Computed values

1. α-CsPbI3: r2SCAN+rVV10 Pb s character of the valence band edge 25 %
2. orthorhombic CsPbBr3: r2SCAN+rVV10 Pb s character of the valence band edge 26 %
3. orthorhombic PbCl2: r2SCAN+rVV10 Pb s character of the valence band edge 15 %